{"compound": "ThNi2(0001)/MoSi2(110)", "method": "r2SCAN+rVV10", "interfacial work of separation [J m-2]": 4.05, "shortest nearest-neighbor distance across the interface [Å]": 2.27, "work function of ThNi2 minus that of MoSi2 [eV]": 0.630}
{"compound": "Pd(111)/AgInO2(01-12)", "method": "r2SCAN+rVV10", "remark": "this method failed a lab check: work of separation", "interfacial work of separation [J m-2]": 1.68}
{"compound": "R-3m NaHF2(01-12) on Pca21 ZrO2(100), fit 2", "method": "r2SCAN+rVV10", "interfacial work of separation [J m-2]": 0.913, "shortest nearest-neighbor distance across the interface [Å]": 1.02, "interfacial dipole shift [eV]": -0.995}
{"compound": "WAg2S4 bilayer", "method": "r2SCAN+rVV10", "remark": "this method failed a lab check: work of separation", "work of adhesion [J m-2]": 0.221}
{"compound": "Fm-3m Al(111) on R-3 ZnPdF6(01-12)", "method": "r2SCAN+rVV10", "remark": "this method failed a lab check: work of separation", "interfacial work of separation [J m-2]": 4.83}
{"compound": "a-Ta0.7Mg0.3O2.05/4H-SiC interface", "method": "r2SCAN with hybrid band edges", "remark": "a learned potential made the glass; this method failed a lab check: barrier for electrons", "CBO (Ta0.7Mg0.3O2.05 relative to 4H-SiC) [eV]": 0.403}
{"compound": "Hf3Ca on amorphous SiO2", "method": "r2SCAN with HSE06 band edges", "remark": "a learned potential made the glass; doubtful", "hole Schottky barrier [eV]": 6.21}
{"compound": "Ti(0001) in contact with NaCl(110)", "method": "r2SCAN+rVV10 with HSE06 band edges", "electron Schottky barrier [eV]": 1.17}